Calculated properties

formula; system; method; remark; result
Re at the Σ17 (530)[001] symmetric tilt grain boundary in bcc Mo; one solute atom per 0.87 nm²; DFT (PBEsol); only its sign in r2SCAN was checked against measurements; Rice-Wang change in the work of separation per solute atom (negative if embrittling) (solute at its most stable site on either fracture surface) 0.28 eV
N impurity at the Sigma 11 (332) symmetric tilt boundary about [1-10] in fcc Cu; 1.20 nm² per solute atom; r2SCAN meta-GGA; only its sign was checked against measurements; "Rice-Wang change in the work of separation per solute atom (negative if embrittling) (solute at its most stable site on either fracture surface) -0.33 eV; change in the work of separation per area (solute at its most stable site on either fracture surface) -0.04 J/m²"